{"formula": "orthorhombic V3C2N", "sg": "#71", "case": "(001)-plane biaxial strain: +1.5%", "xc": "rVV10", "DOS within ~0.2 eV of EF [states/eV per atom]": 0.664}